We ran WC on orthorhombic Cu1 Pd1 Sn2 in Pnnm, orthorhombic and found that its average volume per atom is 19 Å³ per atom. We ran GGA-PBE on rhombohedral Si8 Sr3 Y1 in R32, rhombohedral and found that its mass density is 3.503 g/cm3, its ⟨dNN⟩ is 2.647 angstrom, its unit cell dimension a is 9.156 angstrom, its cell length c is 11.29 angstrom and its avg. NN distance at the Y site (8 neighbors) is 3.177 angstrom.